{"compound": "NiV2Se6", "space_group": "C2/m", "system": "substitutional sulfur on the selenium site (S(Se)) (site 2 of 3), 1 in 18", "method": "BEEF-vdW", "density of states N(E) averaged over approximately E_F ± 0.4 eV [states/eV per atom]": 0.352}
{"compound": "CaRh2Si2", "space_group": "I4/mmm", "method": "r²SCAN+SOC", "density of states N(E) averaged over approximately E_F ± 0.4 eV [states/eV per atom]": 0.328}
{"compound": "CaLaPdCu", "space_group": "F-43m", "method": "r²SCAN+SOC", "density of states N(E) averaged over approximately E_F ± 0.4 eV [states/eV per atom]": 0.613}
{"compound": "TiRh2", "space_group": "Pnma", "method": "optB86b-vdW", "density of states N(E) averaged over approximately E_F ± 0.4 eV [states/eV per atom]": 0.614}
{"compound": "HfTa2Nb2C5", "space_group": "C2/m", "system": "neutral missing carbon atom (V(C)) (next to 1 Hf, 3 Nb and 2 Ta), 30-atom cell", "method": "r²SCAN", "density of states N(E) averaged over approximately E_F ± 0.4 eV [states/eV per atom]": 0.321}
{"compound": "InGaSbBi", "space_group": "I2_12_12_1", "method": "v2-sregTM", "density of states N(E) averaged over approximately E_F ± 0.4 eV [states/eV per atom]": 0.076}
{"compound": "Fr2NbF6", "space_group": "P-3m1", "system": "neutral francium self-interstitial (Fr(i)), 27-atom cell", "method": "rMS-RPBEl", "density of states N(E) averaged over approximately E_F ± 0.4 eV [states/eV per atom]": 0.594}
{"compound": "LaPdZn2Si", "space_group": "Imm2", "method": "optB88-vdW", "density of states N(E) averaged over approximately E_F ± 0.4 eV [states/eV per atom]": 0.525}
{"compound": "In2Al2N3P", "space_group": "Pm", "method": "r²SCAN", "density of states N(E) averaged over approximately E_F ± 0.4 eV [states/eV per atom]": 0.042}
{"compound": "Pd3Se8", "space_group": "R-3", "method": "HSE03", "density of states N(E) averaged over approximately E_F ± 0.4 eV [states/eV per atom]": 0.477}
{"compound": "Ru2O5", "space_group": "C2/m", "system": "neutral missing oxygen atom (V(O)) (site 2 of 3), 28-atom cell", "method": "r²SCAN+D3(BJ)-ATM", "density of states N(E) averaged over approximately E_F ± 0.4 eV [states/eV per atom]": 0.488}
{"compound": "Sr2Pt4GaAl3", "space_group": "C222", "system": "substitutional lanthanum on the strontium site (La(Sr)), 1 in 6", "method": "vdW-DF-C09", "density of states N(E) averaged over approximately E_F ± 0.4 eV [states/eV per atom]": 0.520}
{"compound": "ZnAl5S8", "space_group": "F-43m", "system": "substitutional chlorine on the sulfur site (Cl(S)) (next to 3 Al and 1 Zn), 1 in 32", "method": "HSE06", "remark": "doubtful", "density of states N(E) averaged over approximately E_F ± 0.4 eV [states/eV per atom]": 0.140}
{"compound": "Ti4NbMo3C4", "space_group": "R3m", "system": "neutral antisite niobium on the molybdenum sublattice (Nb(Mo)), 24-atom cell", "method": "PBEsol", "density of states N(E) averaged over approximately E_F ± 0.4 eV [states/eV per atom]": 0.787}
{"compound": "Ca2Rh3P", "space_group": "R-3m", "system": "substitutional nickel on the rhodium site (Ni(Rh)), 1 in 12", "method": "LDA", "density of states N(E) averaged over approximately E_F ± 0.4 eV [states/eV per atom]": 0.512}
{"compound": "SrLaAgZn", "space_group": "Pm", "method": "vdW-DF2", "density of states N(E) averaged over approximately E_F ± 0.4 eV [states/eV per atom]": 0.935}
{"compound": "D022 VAl3", "space_group": "I4/mmm", "system": "substitutional germanium on the vanadium site (Ge(V)), 1 in 9", "method": "r²SCAN", "density of states N(E) averaged over approximately E_F ± 0.4 eV [states/eV per atom]": 0.381}
{"compound": "Sc3Cu2Ga9", "space_group": "Immm", "system": "Y substituting for Sc (next to 12 Ga), 11.1% Y", "method": "optB88-vdW", "density of states N(E) averaged over approximately E_F ± 0.4 eV [states/eV per atom]": 0.354}
{"compound": "Ti4CoSn", "space_group": "P4/mcc", "system": "substitutional indium on the tin site (In(Sn)), 1 in 4", "method": "r²SCAN", "density of states N(E) averaged over approximately E_F ± 0.4 eV [states/eV per atom]": 1.223}
{"compound": "BaInGa2Ge", "space_group": "C2", "system": "substitutional silicon on the germanium site (Si(Ge)), 1 in 5", "method": "SG4", "density of states N(E) averaged over approximately E_F ± 0.4 eV [states/eV per atom]": 0.372}
{"compound": "Ag2ZnGeTe4", "space_group": "I-42m", "method": "HSE03", "density of states N(E) averaged over approximately E_F ± 0.4 eV [states/eV per atom]": 0.075}
{"compound": "Ta3Pd", "space_group": "Pm-3n", "method": "optB88-vdW", "density of states N(E) averaged over approximately E_F ± 0.4 eV [states/eV per atom]": 1.012}
{"compound": "Ca2Ni3AlSi4", "space_group": "P-4m2", "system": "substitutional mercury on the aluminum site (Hg(Al)), 1 in 4", "method": "HISS", "density of states N(E) averaged over approximately E_F ± 0.4 eV [states/eV per atom]": 0.280}
{"compound": "YCoSi", "space_group": "P4/nmm", "system": "substitutional titanium on the yttrium site (Ti(Y)), 1 in 8", "method": "LDA", "density of states N(E) averaged over approximately E_F ± 0.4 eV [states/eV per atom]": 0.846}
{"compound": "ScRh4", "space_group": "C2/m", "system": "Lu substituting for Sc, 1 in 6", "method": "r²SCAN+SOC", "density of states N(E) averaged over approximately E_F ± 0.4 eV [states/eV per atom]": 0.999}
{"compound": "Mo3B2", "space_group": "P4/mbm", "method": "r²SCAN-L", "density of states N(E) averaged over approximately E_F ± 0.4 eV [states/eV per atom]": 0.516}
{"compound": "Ta2MoN3", "space_group": "P-6m2", "system": "substitutional phosphorus on the nitrogen site (P(N)) (next to 6 Ta), 1 in 12", "method": "mBEEF", "density of states N(E) averaged over approximately E_F ± 0.4 eV [states/eV per atom]": 0.316}
{"compound": "Hf5TiC3N3", "space_group": "P3m1", "system": "neutral missing nitrogen atom (V(N)) (site 1 of 3), 36-atom cell", "method": "r²SCAN", "density of states N(E) averaged over approximately E_F ± 0.4 eV [states/eV per atom]": 0.252}
{"compound": "Ca3Cu2", "space_group": "P4/mbm", "system": "substitutional scandium on the calcium site (Sc(Ca)) (6-fold site), 1 in 18", "method": "HISS", "density of states N(E) averaged over approximately E_F ± 0.4 eV [states/eV per atom]": 0.562}
{"compound": "Sr4MoAlO8", "space_group": "Cmmm", "method": "r²SCAN", "density of states N(E) averaged over approximately E_F ± 0.4 eV [states/eV per atom]": 0.170, "spin polarization around the Fermi energy [%]": 94.95}
{"compound": "B1 UAs", "system": "neutral uranium self-interstitial (U(i)), 32-atom cell", "method": "LDA", "density of states N(E) averaged over approximately E_F ± 0.4 eV [states/eV per atom]": 2.893, "spin polarization around the Fermi energy [%]": 55.82, "total spin moment m_s of the cell [μ_B]": 26.46, "max. atomic spin moment m_s [μ_B]": 1.776}
{"compound": "Cr4BC", "space_group": "I422", "method": "HSE06", "density of states N(E) averaged over approximately E_F ± 0.4 eV [states/eV per atom]": 0.484}